First-principles data

Al<sub>6</sub>Cu<sub>3</sub>Fe (P3m1) | r²SCAN (remark: metallic, and in good metals electrons carry most of the heat) | B/G ratio: 1.39 | speed of sound (longitudinal): 6.92 km/s | sound velocity v<sub>T</sub> (shear mode): 4.19 km/s | mean acoustic wave velocity: 4.63 km/s | T<sub>D</sub>: 568 K | theoretical minimum κ<sub>L</sub>: 1.4 W/(m·K)
Zr5TaGe4 (P4/m) | r²SCAN (remark: metallic, and in good metals electrons carry most of the heat) | B/G ratio: 1.56 | speed of sound (longitudinal): 5.69 km/s | sound velocity v<sub>T</sub> (shear mode): 3.34 km/s | mean acoustic wave velocity: 3.70 km/s | T<sub>D</sub>: 414 K | theoretical minimum κ<sub>L</sub>: 0.97 W/(m·K)
LaMgRhIn3 (Pmma) | r²SCAN (remark: metallic, and in good metals electrons carry most of the heat) | B/G ratio: 1.89 | speed of sound (longitudinal): 4.16 km/s | sound velocity v<sub>T</sub> (shear mode): 2.32 km/s | mean acoustic wave velocity: 2.58 km/s | T<sub>D</sub>: 271 K | theoretical minimum κ<sub>L</sub>: 0.61 W/(m·K)
YbB<sub>2</sub>C (P4<sub>2</sub>/mbc) | r²SCAN (remark: metallic, and in good metals electrons carry most of the heat) | B/G ratio: 1.19 | speed of sound (longitudinal): 6.52 km/s | sound velocity v<sub>T</sub> (shear mode): 4.11 km/s | mean acoustic wave velocity: 4.52 km/s | T<sub>D</sub>: 615 K | theoretical minimum κ<sub>L</sub>: 1.7 W/(m·K)
Cu<sub>3</sub>CaP<sub>2</sub> (C2/m) | r²SCAN (remark: metallic, and in good metals electrons carry most of the heat) | B/G ratio: 1.92 | speed of sound (longitudinal): 5.62 km/s | sound velocity v<sub>T</sub> (shear mode): 3.12 km/s | mean acoustic wave velocity: 3.47 km/s | T<sub>D</sub>: 419 K | theoretical minimum κ<sub>L</sub>: 1.1 W/(m·K)
PtNa<sub>2</sub>Br<sub>6</sub> (R-3) | r2SCAN+rVV10 | B/G ratio: 1.85 | speed of sound (longitudinal): 2.47 km/s | sound velocity v<sub>T</sub> (shear mode): 1.38 km/s | mean acoustic wave velocity: 1.54 km/s | T<sub>D</sub>: 152 K | theoretical minimum κ<sub>L</sub>: 0.32 W/(m·K)
Sn<sub>2</sub>YGe (P4/mmm) | r²SCAN (remark: metallic, and in good metals electrons carry most of the heat) | B/G ratio: 3.09 | speed of sound (longitudinal): 3.74 km/s | sound velocity v<sub>T</sub> (shear mode): 1.78 km/s | mean acoustic wave velocity: 2.00 km/s | T<sub>D</sub>: 207 K | theoretical minimum κ<sub>L</sub>: 0.49 W/(m·K)
Ti<sub>3</sub>Ba<sub>3</sub>O<sub>8</sub> (P-1) | r2SCAN+U | B/G ratio: 1.63 | speed of sound (longitudinal): 6.54 km/s | sound velocity v<sub>T</sub> (shear mode): 3.80 km/s | mean acoustic wave velocity: 4.22 km/s | T<sub>D</sub>: 519 K | theoretical minimum κ<sub>L</sub>: 1.3 W/(m·K)
Ba<sub>8</sub>As<sub>5</sub>S (I-4) | r2SCAN+rVV10 (remark: metallic, and in good metals electrons carry most of the heat) | B/G ratio: 1.90 | speed of sound (longitudinal): 3.38 km/s | sound velocity v<sub>T</sub> (shear mode): 1.88 km/s | mean acoustic wave velocity: 2.09 km/s | T<sub>D</sub>: 192 K | theoretical minimum κ<sub>L</sub>: 0.38 W/(m·K)
Zn<sub>5</sub>RhLa<sub>6</sub> (Immm) | r²SCAN (remark: metallic, and in good metals electrons carry most of the heat) | B/G ratio: 2.57 | speed of sound (longitudinal): 3.50 km/s | sound velocity v<sub>T</sub> (shear mode): 1.77 km/s | mean acoustic wave velocity: 1.98 km/s | T<sub>D</sub>: 200 K | theoretical minimum κ<sub>L</sub>: 0.45 W/(m·K)
Ti<sub>4</sub>AgSe<sub>8</sub> (R-3m) | r²SCAN (remark: metallic, and in good metals electrons carry most of the heat) | B/G ratio: 2.40 | speed of sound (longitudinal): 3.42 km/s | sound velocity v<sub>T</sub> (shear mode): 1.77 km/s | mean acoustic wave velocity: 1.98 km/s | T<sub>D</sub>: 206 K | theoretical minimum κ<sub>L</sub>: 0.47 W/(m·K)
Ta<sub>2</sub>O<sub>5</sub> (C2/m) | r²SCAN | B/G ratio: 3.39 | speed of sound (longitudinal): 6.29 km/s | sound velocity v<sub>T</sub> (shear mode): 2.90 km/s | mean acoustic wave velocity: 3.26 km/s | T<sub>D</sub>: 405 K | theoretical minimum κ<sub>L</sub>: 1.2 W/(m·K); vs measured: Ta2O5 (phase not stated): longitudinal speed of sound 4.8 km/s (textured sputtered film, surface acoustic waves), transverse speed of sound 2.6 km/s (textured polycrystalline sputtered film)
C<sub>28</sub>H<sub>28</sub>Br<sub>2</sub>Cd<sub>2</sub>N<sub>4</sub>O<sub>10</sub> (P-1) | r2SCAN+rVV10 | B/G ratio: 2.16 | speed of sound (longitudinal): 3.23 km/s | sound velocity v<sub>T</sub> (shear mode): 1.73 km/s | mean acoustic wave velocity: 1.93 km/s | T<sub>D</sub>: 261 K | theoretical minimum κ<sub>L</sub>: 0.77 W/(m·K)
In<sub>2</sub>YCa (P4/mmm) | r²SCAN (remark: metallic, and in good metals electrons carry most of the heat) | B/G ratio: 1.89 | speed of sound (longitudinal): 3.89 km/s | sound velocity v<sub>T</sub> (shear mode): 2.17 km/s | mean acoustic wave velocity: 2.41 km/s | T<sub>D</sub>: 238 K | theoretical minimum κ<sub>L</sub>: 0.50 W/(m·K)
CaLaNiFeO6 (Pc) | r2SCAN+U | B/G ratio: 2.09 | speed of sound (longitudinal): 6.82 km/s | sound velocity v<sub>T</sub> (shear mode): 3.68 km/s | mean acoustic wave velocity: 4.11 km/s | T<sub>D</sub>: 549 K | theoretical minimum κ<sub>L</sub>: 1.6 W/(m·K)
Sn<sub>4</sub>Ni<sub>3</sub>MgSr<sub>2</sub> (P-4m2) | r²SCAN (remark: metallic, and in good metals electrons carry most of the heat) | B/G ratio: 2.15 | speed of sound (longitudinal): 4.21 km/s | sound velocity v<sub>T</sub> (shear mode): 2.26 km/s | mean acoustic wave velocity: 2.52 km/s | T<sub>D</sub>: 267 K | theoretical minimum κ<sub>L</sub>: 0.62 W/(m·K)
C5H4AgF3N2O3S (C2/c) | r2SCAN+rVV10 | B/G ratio: 2.26 | speed of sound (longitudinal): 3.03 km/s | sound velocity v<sub>T</sub> (shear mode): 1.60 km/s | mean acoustic wave velocity: 1.79 km/s | T<sub>D</sub>: 236 K | theoretical minimum κ<sub>L</sub>: 0.68 W/(m·K)
C26H6F10N2 (P-1) | r2SCAN+rVV10 | B/G ratio: 2.64 | speed of sound (longitudinal): 3.70 km/s | sound velocity v<sub>T</sub> (shear mode): 1.85 km/s | mean acoustic wave velocity: 2.08 km/s | T<sub>D</sub>: 276 K | theoretical minimum κ<sub>L</sub>: 0.82 W/(m·K)
β-Li<sub>2</sub>SO<sub>4</sub> | r²SCAN | B/G ratio: 2.19 | speed of sound (longitudinal): 5.40 km/s | sound velocity v<sub>T</sub> (shear mode): 2.87 km/s | mean acoustic wave velocity: 3.21 km/s | T<sub>D</sub>: 422 K | theoretical minimum κ<sub>L</sub>: 1.2 W/(m·K)